Calculated properties

When a N–O defect pair (N(B)–O(N)) in h-boron nitride (space group P63/mmc) (measured cell parameters, net charge 0, electron spin 1/2, defect symmetry close to Cs) is calculated with r²SCAN on HSE06 geometries, the total boron spin population is 0.16 electrons, the total nitrogen spin population is 0.82 electrons and the total oxygen spin population is 0.03 electrons.